{"compound": "hydroxylated monoclinic HfO2(001), with 7.6 bridging OH per nm²", "system": "ordered monolayer of the silanetriol C10H7F17O3Si (O-H* + R-Si(OH)3 → O-Si(OH)2R* + H2O, R = 1H,1H,2H,2H-perfluorodecyl), 3.79 molecules per nm², 1 per cell", "method": "optB88-vdW on rev-vdW-DF2 geometries", "remark": "this kind of calculation missed its lab check; such changes were mostly too negative; the silanes aren't cross-linked", "WF shift vs. uncoated substrate (flat-band vacuum-level step) [eV]": 1.24}